When a Ga atom (bonded to 5 O; 2.96 Å from the defect) at an O vacancy holding one H (charge -1; as H on metal; the missing O was bonded to 2 In and 2 Zn; nearest metals Zn at 2.0 Å, In at 2.1 Å, In at 2.3 Å, Zn at 2.4 Å and Ga at 2.7 Å) in amorphous In-Ga-Zn-O (In:Ga:Zn = 2:1:2) is calculated with DFT-r2SCAN (remark: such values missed their lab check; a learned potential made the glass; it may ionize in a larger cell; metals trap two of the electrons, and in HSE06 such forms are almost never as stable as charge +1), the C_Q (e²qQ/h) of ⁷¹Ga is 11.8 MHz and the EFG asymmetry parameter η is 0.57.

When the point defect Zn_Zr in zircon (ZrSiO₄) is calculated with DFT-HSE06, the minimum Zn–O interatomic distance in charge state 0 is 2.00 Å, the off-center distance of the Zn dopant, charge state 0 is 0.35 Å, the minimum Zn–O interatomic distance in charge state -2 is 2.14 Å and the off-center distance of the Zn dopant, charge state -2 is 0.00 Å.